crystal & symmetry & experiment & theory & result \\
\hline
SiPBr & No. 31 & - & r²SCAN+rVV10 & effective electron mass in the a direction 0.13 m₀; electron effective mass along the c axis 1.3 m₀; electron effective mass along the b axis 11 m₀ \\
Na3EuTi2Nb2O12 & P1 & - & r²SCAN & electron effective mass at 18° from the b axis 7.3 m₀; m$_n$* at 18° to the bc-plane normal 14 m₀ \\
PbC$_{12}$N$_4$H$_{10}$Cl$_2$ & No. 2 & - & r²SCAN+rVV10 & effective mass m$_n$* for electrons 14° away from [101] 1.3 m₀; effective mass m$_n$* for electrons 17° away from [1−1−1] 3.8 m₀; effective mass m$_n$* for electrons 27° away from [110] 16 m₀ \\
CsCeMnTe$_3$ & No. 63 & - & r²SCAN+rVV10 & electron effective mass along the c axis 9.2 m₀ \\
K$_2$Ru(OH)$_6$ & No. 2 & - & r²SCAN & effective electron mass in the a direction 3.9 m₀; effective mass m$_n$* for electrons 2° away from [01−1] 35 m₀ \\
SrSb$_2$F$_{12}$ & No. 2 & - & r²SCAN+rVV10 & effective mass m$_n$* for electrons 2° away from [10−1] 0.76 m₀; effective mass m$_n$* for electrons 29° away from [111] 0.77 m₀; effective mass m$_n$* for electrons 21° away from [1−10] 0.79 m₀ \\
LaTaON2 & Pmc21 & - & r²SCAN & effective electron mass in the a direction 0.38 m₀; electron effective mass along the b axis 0.79 m₀; electron effective mass along the c axis 0.94 m₀ \\
CsRuH$_2$Cl$_8$ & No. 12 & - & r²SCAN+rVV10 & effective electron mass in the a direction 1.8 m₀; electron effective mass along the b axis 4.3 m₀ \\
C$_{16}$H$_{16}$N$_2$O & No. 2 & - & r²SCAN+rVV10 & effective mass m$_n$* for electrons 5° away from [1−10] 4.9 m₀; effective mass m$_n$* for electrons 8° away from [10−1] 13 m₀; effective mass m$_n$* for electrons 10° away from [111] 30 m₀ \\
Na4ZnPd3O8 & C2/m & - & r²SCAN & effective mass m$_n$* for electrons 19° away from [101] 0.46 m₀; effective mass m$_n$* for electrons 19° away from [10−1] 0.87 m₀; electron effective mass along the b axis 1.1 m₀ \\
CdIn2Te4 & I-42m & CdIn2Te4 (I-4): electron mass 0.15 m_e (approximate, nearly independent of composition across the CdIn2Se4-CdIn2Te4 alloys, thermoelectric power), electron mass 0.15 m_e (approximate, thermoelectric power) & r²SCAN+rVV10 & effective mass of electrons in the (001) plane 0.13 m₀; electron effective mass along the c axis 0.16 m₀ \\
RbTaS₃ & P2₁/m & - & r²SCAN+rVV10 & electron effective mass along the b axis 0.19 m₀; electron mass 5° off the ab-plane normal 3.3 m₀; effective mass of electrons at an angle of 5° to the crystallographic a axis 8.0 m₀ \\
CsNa2Cd2F7 & I4/mmm & - & r²SCAN & effective mass of electrons in the (001) plane 0.48 m₀; electron effective mass along the c axis 0.54 m₀ \\
K$_5$CuO$_2$Se & No. 123 & - & r²SCAN+rVV10 & effective mass of electrons in the (001) plane 1.3 m₀; electron effective mass along the c axis 1.2 m₀ \\
Ba3CeInS6 & R-3c & - & r²SCAN+rVV10 & effective mass of electrons in the (001) plane 42 m₀; electron effective mass along the c axis 20 m₀ \\
Ca$_2$ZnSb$_2$ & No. 14 & - & r²SCAN+rVV10 & effective electron mass in the a direction 0.24 m₀; electron effective mass along the b axis 1.1 m₀; effective electron mass along c* 2.6 m₀ \\